formula	space group	case	functional	result
YPt5As	P4/mmm	-	PET-OMat-S (machine-learned potential)	lowest optical phonon at the zone centre (negative if imaginary) 74.57 cm⁻¹
ZrTi₂Nb₆	C2/m	-	DFT (PBEsol)	calculated band gap 0.00 eV
VTa2TiN4	P3m1	on the lattice of VRu2TiN4	rSCAN	density of states within about 0.2 eV of the Fermi level 0.406 states/eV per atom
BaGaGeF	P4/nmm	-	PET-MAD-S 1.6 (machine-learned potential)	energy of formation -1.86 eV per atom